We ran WC on tetragonal iron rhodium antimonide FeRh2Sb (space group I4/mmm) and found that its density of states within about 0.2 eV of the Fermi energy is 0.771 states/eV per atom, its average Fermi velocity is 3.105 10⁵ m/s, its electron spin polarization in an energy window around EF is -53.22 % and its largest single-site spin moment (m_max) is 2.847 μB.
When rhombohedral iron lead fluoride FePbF6 (space group R-3) is calculated with LDA, the density of states within about 0.2 eV of the Fermi energy is 0.250 states/eV per atom, the electron spin polarization in an energy window around EF is 99.91 % and the largest single-site spin moment (m_max) is 3.357 μB.
We ran HSE12s+SOC on orthorhombic Y-Au-Ni compound YAuNi (space group Imma) (remark: doubtful: it relaxed to a cell whose proportions differ from the given one's by over 8%) and found that its density of states within about 0.2 eV of the Fermi energy is 0.444 states/eV per atom.
When trigonal Y3Sb2S (space group P-3m1) is calculated with r2SCAN, the density of states within about 0.2 eV of the Fermi energy is 0.277 states/eV per atom, the ħω_p (directional average) is 3.357 eV, the ab-plane unscreened plasma frequency is 3.719 eV, the free-carrier plasma energy in the c direction is 2.480 eV, the ⟨ρλ⟩ (orientational average) is 29.01 10⁻¹⁶ Ω m² and the basal-plane ρλ is 23.73 10⁻¹⁶ Ω m².
When orthorhombic W-Pt-Ag compound W2PtAg (space group Amm2) is calculated with r2SCAN, the density of states within about 0.2 eV of the Fermi energy is 0.801 states/eV per atom.
When orthorhombic molybdenum titanium silicide MoTi3Si4 (space group Pmm2) is calculated with PBEsol, the density of states within about 0.2 eV of the Fermi energy is 0.514 states/eV per atom, the shear modulus (VRH average) is 79.49 GPa, the polycrystalline Young's modulus (Hill) is 204.5 GPa, the νH is 0.286, the polycrystalline longitudinal sound velocity is 7.257 km s⁻¹ and the shear sound speed (polycrystalline) is 3.970 km s⁻¹.
We ran HSE06 on rhombohedral Hf-Ta-Rh compound Hf2Ta3Rh (space group R-3m) and found that its density of states within about 0.2 eV of the Fermi energy is 0.263 states/eV per atom.
When hexagonal Y-Cu-In compound YCuIn (space group P6_3/mmc) (constrained to the ScCuIn lattice) is calculated with SCAN+rVV10, the density of states within about 0.2 eV of the Fermi energy is 0.504 states/eV per atom.